DFT results

crystal	symmetry	system	theory	remark	result
4H-SiC	P6$_{3}$mc, #186	complex formed by a vanadium dopant on a Si site and an As dopant on a Si site, on a hexagonal Si lattice site and a quasi-cubic Si lattice site, respectively, total spin moment 1 μB in the +1 charge state and 2 μB in the 0 charge state	r2SCAN meta-GGA	-	offset ΔQ of the potential energy curve minima for charge states +1 and 0 0.62 amu^½ Å; maximum atomic displacement between charge states +1 and 0 0.06 angstrom
2H-AlN	-	Pd dopant on an Al site, net spin moment: 1 μB for charge -2, 0 μB for charge -3	HISS	-	offset ΔQ of the potential energy curve minima for charge states -2 and -3 4.15 amu^½ Å; maximum atomic displacement between charge states -2 and -3 0.35 angstrom
rutile GeO$_{2}$	-	Rh dopant on a Ge site, net spin moment: 1 μB for charge 0, 0 μB for charge -1	HSE06 hybrid DFT	-	offset ΔQ of the potential energy curve minima for charge states 0 and -1 0.80 amu^½ Å; maximum atomic displacement between charge states 0 and -1 0.06 angstrom
α-Al$_{2}$O$_{3}$	-	Mg dopant on an Al site, net spin moment: 1 μB for charge 0, 0 μB for charge -1	HSE06 hybrid DFT	-	offset ΔQ of the potential energy curve minima for charge states 0 and -1 1.56 amu^½ Å; maximum atomic displacement between charge states 0 and -1 0.16 angstrom
bixbyite In$_{2}$O$_{3}$	Ia$\bar{3}$, #206	N dopant on an O site, net spin moment: 0 μB for charge +5, 1 μB for charge +4	r2SCAN meta-GGA	it has rearranged away from the named sites; an unsure charge correction; one charge would lose its carrier to a band; the same atoms are lower as another defect	offset ΔQ of the potential energy curve minima for charge states +5 and +4 3.69 amu^½ Å; maximum atomic displacement between charge states +5 and +4 0.37 angstrom
hafnon (HfSiO$_{4}$)	-	Fe dopant on a Hf site, total spin moment of 7 μB in the +1 charge state and 6 μB in the 0 charge state, with a metastable structure in the 0 charge state	DD-r²SCAN	-	offset ΔQ of the potential energy curve minima for charge states +1 and 0 3.42 amu^½ Å; maximum atomic displacement between charge states +1 and 0 0.29 angstrom
beta-Si$_{3}$N$_{4}$	-	H–vacancy complex (H$_\text{i}$–V$_\text{Si}$), net spin moment: 1 μB for charge -2, 0 μB for charge -3	r2SCAN meta-GGA	one charge is never the lowest (negative U)	offset ΔQ of the potential energy curve minima for charge states -2 and -3 1.05 amu^½ Å; maximum atomic displacement between charge states -2 and -3 0.12 angstrom
monoclinic InGaZnO$_{4}$	P2/m, #10	vacancy–Hf complex (V$_\text{Ga}$–Hf$_\text{In}$), with an ordered cation distribution, In sublattice site surrounded by 6 O at 2.19 Å on average, net spin moment 2 μB when the charge is 0 and 1 μB when it is -1	DD-r²SCAN	one charge is never the lowest (negative U)	offset ΔQ of the potential energy curve minima for charge states 0 and -1 3.58 amu^½ Å; maximum atomic displacement between charge states 0 and -1 0.26 angstrom
wurtzite GaN	-	F–Li complex (F$_\text{i}$–Li$_\text{Ga}$), net spin moment: 1 μB for charge 0, 0 μB for charge -1	HISS	the same atoms are lower as another defect	offset ΔQ of the potential energy curve minima for charge states 0 and -1 2.22 amu^½ Å; maximum atomic displacement between charge states 0 and -1 0.25 angstrom
rutile TiO$_{2}$	P4$_{2}$/mnm, #136	Ta dopant on a Ti site, net spin moment: 0 μB for charge +1, 1 μB for charge 0	HISS	depends on the cell's size	offset ΔQ of the potential energy curve minima for charge states +1 and 0 1.31 amu^½ Å; maximum atomic displacement between charge states +1 and 0 0.11 angstrom
oxygen vacancy (V_O) close to the interface of ZnO(11$\bar{2}$0) with amorphous Al$_{2}$O$_{3}$	-	0.5 Å from interface 1 on the ZnO side, at a site with 1 Al and 3 Zn nearest neighbours	HSE06 hybrid DFT	one site in one model; this method missed its lab check; includes rebonding	total mass-weighted displacement, +2/0 12.4 amu^½ Å
cassiterite (SnO$_{2}$)	-	Fe dopant on a Sn site, net spin moment: 4 μB for charge 0, 5 μB for charge -1	HISS	-	offset ΔQ of the potential energy curve minima for charge states 0 and -1 1.65 amu^½ Å; maximum atomic displacement between charge states 0 and -1 0.13 angstrom